clean AlAs(001)-β2(2×4), reaction 2 As (top layer) → As2(g) + a dimer vacancy (desorption of a group V dimer) at the two atoms of one dimer (bare As and bare As), the dimer is a top one, 2.57 nm² cell
functional: RPBE//r2SCAN+rVV10
remark: not checked against measurements; for the first to leave a perfect terrace
energy of reaction to the separated products: 3.13 eV

Mo(NH<sub>3</sub>)Cl<sub>3</sub>* → MoCl<sub>3</sub>* + NH<sub>3</sub>* on the Mo/N-terminated β-Mo<sub>2</sub>N(001) surface
functional: RPBE//rev-vdW-DF2
remark: this method puts whole depositions too far uphill; the program warned about an electronic state
reaction energy at infinite separation of the adsorbed species: 0.21 eV

Magnéli phase Ti6O11 [P-1]
functional: RPBE//rev-vdW-DF2
remark: not checked against measurements; has imaginary modes; its phonons are doubtful; open d shells are described poorly without a U; a lower electronic state may exist
free energy of formation at 200 °C from solid titanium and O<sub>2</sub> gas at 1 bar, with harmonic phonons: -2.503 eV per atom
free energy of formation at 300 °C from solid titanium and O<sub>2</sub> gas at 1 bar, with harmonic phonons: -2.444 eV per atom
free energy of formation at 400 °C from solid titanium and O<sub>2</sub> gas at 1 bar, with harmonic phonons: -2.385 eV per atom

unsupported 6-cation-layer (001) slab cleaved from ferroelectric o-Hf<sub>0.5</sub>Zr<sub>0.5</sub>O<sub>2</sub> (Pca21), polar axis c, Hf and Zr in alternate planes, with 2 × (F⁻ added on the positive face and O replaced by F on the negative face) per 26 Å² cell, faces named by its polarization as cut
functional: HSE06 on r2SCAN+rVV10 geometries
remark: not checked against measurements; the film left that phase as it relaxed, and what it became depends on the search; rough, as the bare film leaves this phase
formation energy per surface charge pair from the bare film and HF, with H<sub>2</sub>O as byproduct (negative values are favorable): -2.825 eV

bare W(110) versus amorphous Si<sub>3</sub>N<sub>4</sub> with 4.3 NH<sub>2</sub> and 4.3 NH per nm², initial uptake of MoCl5 after the inhibitor 2,2,6,6-tetramethyl-3,5-heptanedione (enol) (100 Pa; a layer with a one-molecule gap in each cell wherever it stays), P<sub>prec</sub> = 10 Pa
functional: transition-state theory on rev-vdW-DF2//r2SCAN+rVV10 (no better than guessing on published processes)
remark: this method missed its lab check on sticking probabilities; first steps on ideal surfaces, not a film's selectivity; one patch of a glass that a learned potential made; the slab has a lower form; this approach missed its lab check on selectivity; uptake on Si3N4 may be too high; uptake on W(110) may be too high
log10(R_W(110)/R_Si<sub>3</sub>N<sub>4</sub>) for uptake at 250 °C: 0.0
log10(R_W(110)/R_Si<sub>3</sub>N<sub>4</sub>) for uptake at 400 °C: 0.5

orthorhombic HfSi [Pnma, orthorhombic], (1 0 1) surface, outer planes as cut: Hf/Hf/HfSi/Si at depths of 0.0/0.4/1.5/1.9 Å, axes: 6.9 × 3.8 × 5.2 Å
functional: rev-vdW-DF2
remark: not checked against measurements
workfunction: 3.95 eV

germanium (space group Fd-3m) with a substitutional indium concentration of 1.4×10²¹ atoms/cm³ (3.12 at.%), periodic arrangement of neutral dopant atoms, undoped bulk r2SCAN cell dimensions, without spin-orbit coupling, E<sub>CBM</sub> evaluated at L
functional: DFT-r2SCAN
remark: not checked against measurements
shift of the lowest split CBM level upon doping: 0.049 eV
unfolded spectral weight of the lowest component of the split conduction band minimum: 72 %
ΔE<sub>C</sub> on doping, 2nd-lowest sublevel of the split edge: 0.379 eV
CB-edge spectral weight in the 2nd-lowest split level: 18 %

monoclinic HfO2 [P21/c], vacancy on O's site, threefold O site, neutral
functional: DFT-HSE06
remark: a lower structure may have been missed; this charge state may not be the stable one
distance from the vacancy to the nearest Hf atom: 1.96 Å
d(vacancy–Hf) for the 2nd nearest Hf: 2.02 Å
separation between the vacant lattice site and its 3rd nearest hafnium atom: 2.12 Å
distance from the vacancy to the nearest O atom: 2.46 Å
d(vacancy–O) for the 2nd nearest O: 2.51 Å

Ru(0001), with a quarter layer of O in hcp hollows (2×2) versus amorphous SiO2 with 4.1 OH per nm², initial uptake of RuO4 with no inhibitor, precursor at 10 Pa
functional: transition-state theory on rev-vdW-DF2//r2SCAN+rVV10 (no better than guessing on published processes)
remark: this method missed its lab check on sticking probabilities; first steps on ideal surfaces, not a film's selectivity; one patch of a glass that a learned potential made; the limits are for a further step that takes 1 s or no time; the slab has a lower form; this approach missed its lab check on selectivity; uptake on O-covered Ru may be too high
lower limit of log10 of the uptake rate on O-covered Ru over that on SiO2 (150 °C): 12.2
lower limit of log10 of the uptake rate on O-covered Ru over that on SiO2 (250 °C): 10.7
lower limit of log10 of the uptake rate on O-covered Ru over that on SiO2 (350 °C): 9.6
upper limit of log10 of the uptake rate on O-covered Ru over that on SiO2 (150 °C): 24.7
upper limit of log10 of the uptake rate on O-covered Ru over that on SiO2 (250 °C): 23.1
upper limit of log10 of the uptake rate on O-covered Ru over that on SiO2 (350 °C): 21.9

reaction CHCHCHCHC* + O* → CHCHCCHC* + OH* on the Co(0001) surface
functional: r2SCAN+rVV10//rev-vdW-DF2
remark: not checked against measurements; its magnetic state may differ from rev-vdW-DF2's
reaction energy at infinite separation of the adsorbed species: 0.25 eV

neutral Ge–Te bond hydrolysis in GeH<sub>2</sub>(OH)–TeGeH<sub>3</sub> (GeTe cluster model) in water, microsolvated by 3 additional waters, in pure water, direct adduct-free channel
functional: LC-ωPBE-D3(BJ)/SMD//B3LYP-D4
remark: this method missed its lab check
Gibbs free energy of the reactant complex relative to the separated reactants at 25 °C: 13.2 kJ mol⁻¹
Gibbs free energy of the transition state (Ge–O formation, Ge–Te cleavage and H transfer) relative to the separated reactants at 25 °C: 66.4 kJ mol⁻¹
Gibbs free energy change from the separated reactants to the product complex at 25 °C: 50.9 kJ mol⁻¹

isolated neutral Na–Pd diatomic system, lowest state found, referenced to the free atoms
functional: scalar-relativistic ωB97M-V
remark: not checked against measurements
interaction energy at a separation of 0.5 Å: 988.7 eV
interaction energy at a separation of 0.6 Å: 554.9 eV
interaction energy at a separation of 0.7 Å: 331.5 eV
interaction energy at a separation of 0.8 Å: 206.5 eV
interaction energy at a separation of 0.9 Å: 131.7 eV
interaction energy at a separation of 1 Å: 84.65 eV

normal spinel MgAl<sub>2</sub>O<sub>4</sub>, Mo<sub>Al</sub> center
functional: DFT-HSE06
minimum Mo–O interatomic distance in charge state 0: 2.08 Å
Mo off-site displacement, q = 0: 0.00 Å
minimum Mo–O interatomic distance in charge state -1: 2.12 Å
Mo off-site displacement, q = -1: 0.00 Å

FE PbTiO<sub>3</sub> (tetragonal, P4mm, (001) orientation) between the Co-terminated faces of two CoAl(001) electrodes shorted together, 17 cation-containing layers, TiO<sub>2</sub> facing the electrodes, CoAl of CsCl type strained into registry with the film, atomically abrupt, monodomain
functional: PBEsol with a finer k-mesh on r2SCAN+rVV10 geometries
remark: the same calculation in r2SCAN+rVV10 missed its lab check; carriers spilled into the film in r2SCAN+rVV10, so barriers and fields reflect a pinned band edge, not the interface; includes any change in the interface's bonding
change in electron barrier height on polarisation reversal (pointing away from the electrode minus towards it): 0.90 eV

Si(OEt)4 adsorbed on bare β-Ga2O3(010), coverage 0.73 per nm², intact
functional: ωB97M-V//r2SCAN+rVV10
remark: not checked against measurements; the surface is metastable, as it has a lower form; a bond of the surface opens
adsorption energy, defined as E(adsorbate/surface) − E(surface) − E(free adsorbate): -3.80 eV

gaseous AlMe(hfac), name: (hexafluoroacetylacetonato)(methyl)aluminium
functional: ωB97M-V//ωB97X-D3(BJ)
remark: not checked against measurements
IE_v: 7.38 eV
adiabatic ionization potential: 6.94 eV
vertical electron affinity: 0.89 eV